| Formula | Symmetry | Case | Functional | Result |
|---|---|---|---|---|
| Ga8As7N | No. 216 | - | r²SCAN | ΔEf -0.34 eV per atom |
| RbKSiO3 | Ama2 | - | diffusion Monte Carlo on cohesion (with LDA's fixed nodes, against r2SCAN) | ΔE_coh (DMC − DFT) -0.01 eV per atom |
| HfNbInC | P63mc | (0001) surface | r²SCAN | surface energy 1.92 J m-2 |
| Al2NiTm | No. 63 | - | r²SCAN | volume per atom 17.0 Å^3/atom |